Simulation summary

When monoclinic Al3InGa4P6Sb2 in Pm is calculated with GFN1-xTB (tight binding) (remark: doubtful: it includes the strain energy of another functional's geometry), the E_mix (ref. In2Ga2P3Sb and Al2Ga2P3Sb, both R3m) is -63.93 meV per atom.
We ran r2SCAN-L on monoclinic AlInGa2P3Sb in Pm (remark: doubtful: it includes the strain energy of another functional's geometry) and found that its E_mix (ref. In2Ga2P3Sb and Al2Ga2P3Sb, both R3m) is -3.432 meV per atom.